Simulation summary

When ZrNiAuAl(10-10) surface in P-3m1, trigonal (t_film = 11.0 Å) is calculated with WC, the work function is 3.61 eV. When rock-salt NpSe(001) surface (t_film = 11.4 Å) is calculated with r2SCAN meta-GGA, the work function is 2.70 eV.